We ran r2SCAN meta-GGA on Al (Pm-3n) and found that its bulk modulus is 87 GPa. Measurements on Al (Fm-3m) find a bulk modulus of 75 GPa (293 K).